With PBEsol on HSE06 geometries, we obtain for an O vacancy with 2 N in place of 2 O beside it (charge 0; 0.7 Å into the amorphous Al2O3 from the interface; nearest its centre are N at 1.0 Å, Al at 1.3 Å and Al at 1.7 Å) in a stack of amorphous Al2O3 on amorphous InGaZn4O7 (remark: atoms' shifts narrowly missed their lab check; one small model of the interface; includes a wider rearrangement of the stack; atoms move off their sites) an initial-state shift in the 1s binding energy of one oxygen atom caused by the defect centered 4.6 Å away of 0.57 eV.
With PBEsol on HSE06 geometries, we obtain for interstitial C (charge 0; 1.0 Å into the amorphous SiO2 from the interface; nearest its centre are C at 0.0 Å, O at 1.1 Å and C at 1.3 Å) in a stack of SiO2 on 4H-SiC(1-100) (remark: atoms' shifts narrowly missed their lab check; one small model of the interface; includes a wider rearrangement of the stack; atoms move off their sites) an initial-state shift in the 1s binding energy of one oxygen atom caused by the defect centered 1.1 Å away of 2.56 eV, an initial-state shift in the 1s binding energy of one carbon atom caused by the defect centered 1.3 Å away of 0.49 eV, an initial-state Si 2p BE shift due to the defect for the atom with the lower of 2 distinct values 2.6 Å from its center of 0.57 eV, a defect-induced Si 2p core-level binding energy shift (initial-state approximation, single atom at 2.6 Å from the defect centre, higher-valued of 2 groups there) of 0.74 eV, an initial-state shift in the 1s binding energy of one oxygen atom caused by the defect centered 2.7 Å away of 0.41 eV and an initial-state shift in the 1s binding energy of one oxygen atom caused by the defect centered 2.8 Å away of 0.44 eV.